Simulation summary

At the r2SCAN+rVV10 level, the band of the rock of BH2 bonded to Ge and Si (mixed with the twist of BH2 bonded to Ge and Si; one mode per cell) at the reacting site after the step B2H6(g) → BH3* + BH3(g) (at the two atoms of one dimer (bare Si and bare Ge)) on otherwise H-passivated Si(001)-(2×1) surface (in-plane cell area of 2.4 nm²) (remark: the product may have lower forms) shows a harmonic normal-mode frequency of 606 cm⁻¹ and a harmonic band position after H → D exchange of 470 cm⁻¹.
According to r2SCAN+rVV10, the band of the Si-H stretch of SiH bonded to two Cl and O (one mode per cell) at the reacting site after the step O-H* + SiHCl3 → O-SiHCl2* + HCl on amorphous SiO2 surface model (OH coverage = 4.1 nm⁻²) (in-plane cell area of 1.5 nm²) (remark: such values missed their lab check in r2SCAN+rVV10; one small patch, and a learned potential made the glass; the product may have lower forms) has a harmonic normal-mode frequency of 2324 cm⁻¹, a Morse-corrected vibrational frequency of 2248 cm⁻¹ and a harmonic band position after H → D exchange of 1673 cm⁻¹.
At the DFT (PBEsol) level, the band of the Mo-N stretch of N bonded to Mo and Si (mixed with the twist of NH2 bonded to two Si; one mode per cell) at the reacting site before the step N-MoCl4* + NH3 → N-MoCl3(NH2)* + HCl (earlier: MoCl5 binds at N-H and loses Cl as HCl; one surface proton had also moved) on β-Si3N4(0001) functionalized with NH2 at 6.0/nm² and NH at 6.0/nm² (in-plane cell area of 1.5 nm²) (remark: such values missed their lab check in r2SCAN+rVV10) shows a harmonic normal-mode frequency of 1055 cm⁻¹.
At the PBEsol at r2SCAN's lattice level, the H interstitial next to Ba substituting for Hf in m-hafnium dioxide (charge -3, C1 symmetry, local vibrational mode: the highest of 3) (remark: may depend on the cell's size and k-points) shows a mode frequency (harmonic) of 1287 cm⁻¹.